DFT results

Formula, Space group, System, Theory, Remark, Ionization energy [eV]
YTaN2O, Pnma, "(100) surface, film thickness 5.7 Å", r²SCAN, -, 4.87
FeNb2O6, C2/m, "(010) surface, film thickness 5.6 Å", HSE, -, 5.13
Sn5S6, C2/m, "(110) surface, film thickness 11.8 Å", r²SCAN, "doubtful: the cells may differ in a second way, such as a distortion that only some of them made, so their differences needn't come from the stated change", 5.29
BaNiF6, -, "(11-20) film, about 11 Å thick", GGA-PBEsol, -, 8.31